{"formula": "decomposition of surface-bound SiH4 to surface-bound SiH3 and H on Ru(0001) with 7.9 coadsorbed O atoms per nm²", "case": "lateral cell area: 1.02 nm²", "xc": "optB88-vdW//rev-vdW-DF2", "remark": "not checked against measurements; it may split as it lands", "surface reaction energy ΔE, each adsorbate in its own cell [eV]": -0.06}
{"formula": "methylated amorphous SiO2 (a model of SiOCH), with 2.8 Si-CH3 and 1.4 OH per nm²", "case": "reaction [C2H3O2]* + Ru(PhEt)(Et-chd) → [C2H3O2]Ru(PhEt)* + Et-chd (Ru(PhEt)(Et-chd) = (1-ethyl-1,4-cyclohexadiene)(ethylbenzene)ruthenium) at a full inhibitor layer of acetic acid (bound by AcOH + OH* → C2H3O2* + H2O; 0.7 per nm²), 1.45 nm² cell", "xc": "ωB97M-V//r2SCAN+rVV10", "remark": "not checked against measurements; one patch of a glass that a learned potential made; the slab may have a lower form", "overall energy change of reaction from isolated reactants to isolated products [eV]": 2.56}
{"formula": "the reaction MoF2* → MoF* + F* on Mo(110) precovered with 6.2 O per nm²", "case": "1.12 nm² cell", "xc": "RPBE//rev-vdW-DF2", "remark": "this method puts whole depositions too far uphill; the layer rearranges into a higher form than its reference, and a lower one may exist", "surface reaction energy ΔE, each adsorbate in its own cell [eV]": 0.06}
{"formula": "bond scission of adsorbed CCHCHCHCCH2CH2CO that gives CCHCHCHCCHCH2CO* and H* on rhodium (211)", "xc": "rev-vdW-DF2", "remark": "not checked against measurements", "surface reaction energy ΔE, each adsorbate in its own cell [eV]": -0.44}
{"formula": "reaction Ir(hfac)(CO)2* + O* → Ir(hfac)(CO)* + CO2* on Ir(111)", "case": "hfac: hexafluoroacetylacetonate", "xc": "r2SCAN+rVV10//rev-vdW-DF2", "remark": "this method puts whole depositions too far uphill", "surface reaction energy ΔE, each adsorbate in its own cell [eV]": 0.77}
{"formula": "amorphous Si44N62H26 (a model of SiN:H at 20 at.% H concentration)", "case": "reaction Si-H + H2 → Si-H + H2 of one molecule with one Si-H bond, at one Si–H bond of length 1.49 Å chosen for a low saddle-point energy, with nearest neighbours 1 H and 3 N for the attacked atom and 1 Si for the leaving atom", "xc": "rev-vdW-DF2 on r2SCAN+rVV10 geometries", "remark": "the same calculation in r2SCAN+rVV10 missed its lab check on reaction energies; the glass is a bond-switching model; an exchange, so it measures only a rearrangement of the glass", "overall reaction energy from the separated molecule and glass to the reacted glass and gaseous by-product (negative if exothermic) [eV]": 0.00}